Computed values

The (100) surface of Sc3SnC (Pm-3m) was studied in GGA-PBEsol, where its surface energy equals 1.46 J m-2.
The (001) surface of LiMgBO3 (C2/c) was studied in r²SCAN, where its surface energy equals 0.51 J m-2.
Within r2SCAN+rVV10, a (1 0 1)-oriented surface of rubidium copper telluride RbCuTe₂ (P4/nmm) is found to have a surface energy of 0.39 J m-2.
A (1 0 1)-oriented surface of zirconium nickel silicide ZrNiSi (Pnma) (spin-unpolarized) was studied in r²SCAN, where its surface energy equals 2.08 J m-2.
A (2 1 1)-oriented surface of lanthanum silicide La₄Si₃ (I4̄3d) was studied in r²SCAN, where its surface energy equals 0.99 J m-2.
A (1 1 3)-oriented surface of manganese cobalt boride MnCoB (Fmmm) was studied in r²SCAN, where its surface energy equals 2.32 J m-2.
The (10-14) surface of Sc2GeSe (R-3m) was studied in r²SCAN, where its surface energy equals 0.73 J m-2.
A (2 2 1)-oriented surface of FeSi (iron monosilicide) (Pm3̄m) (spin-unpolarized) was studied in r²SCAN, where its surface energy equals 2.39 J m-2.
Within r2SCAN+rVV10, a (1 0 1̄)-oriented surface of indium selenide In₂Se₅ (C2) is found to have a surface energy of 0.18 J m-2.
Within r2SCAN+rVV10, a (0 3 1)-oriented surface of rubidium mercury selenide Rb₂HgSe₂ (Ibam) is found to have a surface energy of 0.29 J m-2.
Within r²SCAN, a (1 0 1)-oriented surface of ZnSnSb₂ (zinc tin antimonide) (I4̄2d) (remark: may be polar) is found to have a surface energy of 0.60 J m-2.
Within r²SCAN, a (1 1 0)-oriented surface of MnCuAl₂ intermetallic (P4/mmm) is found to have a surface energy of 1.51 J m-2.
Within r2SCAN+U, a (1 0 1̄)-oriented surface of strontium bismuth vanadium oxide Sr₂BiV₃O₁₁ (P1̄) is found to have a surface energy of 0.51 J m-2.
Within r²SCAN, a (0 0 1)-oriented surface of zirconium selenide Zr₅Se (C2/m) is found to have a surface energy of 0.83 J m-2.
A (0 0 1)-oriented surface of yttrium copper silicide Y₂CuSi (Amm2) was studied in DFT-LDA, where its surface energy equals 0.98 J m-2.
Within r²SCAN, a (0 1 1)-oriented surface of BaTeS₃ (Pnma) is found to have a surface energy of 0.24 J m-2.